Calculated properties

PaOBr3 in C2/m by r²SCAN+rVV10 shifted to the HSE06 gap => threshold energy for direct absorption of 1 per micrometer 3.15 eV, computed optical absorption onset relative to Eg 0.02 eV, threshold energy for direct absorption of 10 per micrometer 3.61 eV, direct optical absorption coefficient α at λ = 589 nm 0.00 per μm, ideal PCE at 0.5 μm absorber thickness (direct transitions only) 3.0 %
RbTl2V3F12 in R-3m, rhombohedral by r²SCAN+U shifted to the HSE06 gap => threshold energy for direct absorption of 1 per micrometer 3.48 eV, computed optical absorption onset relative to Eg 0.33 eV, threshold energy for direct absorption of 10 per micrometer 7.00 eV, direct optical absorption coefficient α at λ = 589 nm 0.00 per μm, ideal PCE at 0.5 μm absorber thickness (direct transitions only) 1.0 %
KSrVCl6 in P-31c by r²SCAN+U+rVV10 shifted to the HSE06 gap => threshold energy for direct absorption of 1 per micrometer 3.18 eV, computed optical absorption onset relative to Eg 0.11 eV, threshold energy for direct absorption of 10 per micrometer 4.58 eV, direct optical absorption coefficient α at λ = 589 nm 0.00 per μm, ideal PCE at 0.5 μm absorber thickness (direct transitions only) 0.8 %
LiCe3SiS7 in P63, hexagonal by r²SCAN shifted to the HSE06 gap => threshold energy for direct absorption of 1 per micrometer 2.93 eV, computed optical absorption onset relative to Eg 0.19 eV, threshold energy for direct absorption of 10 per micrometer 4.50 eV, direct optical absorption coefficient α at λ = 589 nm 0.00 per μm, ideal PCE at 0.5 μm absorber thickness (direct transitions only) 4.0 %